We ran r²SCAN on a Cl_O center in ferroelectric LiTaO3 in No. 161 and found that its shortest Cl–Li bond length, q = +1 is 2.20 angstrom, its distance of the Cl atom from the lattice site, charge +1 is 0.35 angstrom, its shortest Cl–Li bond length, q = 0 is 2.19 angstrom and its distance of the Cl atom from the lattice site, charge 0 is 0.37 angstrom.